DFT results

low-density a-InGaZnO₄ model with ρ = 5.53 g·cm⁻³, O atom (neighbours Zn at 1.91 Å (which has 4 O), In at 2.05 Å (4 O), In at 2.25 Å (6 O), In at 2.52 Å (6 O)), defect-free quenched configuration #6, spectral broadening 1 eV, measured ZnO peak used as the energy calibration standard; r²SCAN with a full core hole (remark: not checked against measurements; a learned potential made the glass); O K-edge XANES peak height (absolute cross section, peak 1 of 4): 0.91 Mb; O K-edge XANES peak height (absolute cross section, 2nd of 4 peaks): 0.94 Mb; σ_peak (O K-edge XAS, peak 3 of 4): 0.71 Mb; oxygen K-edge X-ray absorption cross section at peak 4 of 4: 0.48 Mb